Simulation summary

According to r2SCAN+rVV10, LaSH (P4/nmm) has an effective mass of electrons of 0.43 m0.
At the LDA (VWN) level, alpha-HgS (biaxially strained by -2.25% in the (10$\bar{1}$0) plane) shows an effective mass of electrons of 0.84 m0. Experiment gives unstrained HgS (β, F-43m) an electron mass of 0.028 m_e.
According to PBE, InPS$_3$ (Immm) (remark: doubtful) has an effective mass of electrons of 0.87 m0.
According to PBE+D3(BJ), In$_4$Te$_2$SeS (Pm) (remark: doubtful: the gap is so narrow that the bands may be inverted) has an effective mass of electrons of 0.07 m0.
According to PBE, a freestanding sheet of Ga$_3$P$_2$N has an effective mass of electrons of 0.12 m0.
According to PBE, InScO$_3$ (R32) has an effective mass of electrons of 0.36 m0.
At the PBE level, Ga3AlO6 (Cm) (+1% biaxial strain in the (100) plane) shows an effective mass of electrons of 0.26 m0.
According to PBE, Ti$_2$PbCaO$_6$ (P4mm) (pressure: 5 GPa) (remark: doubtful) has an effective mass of electrons of 0.69 m0.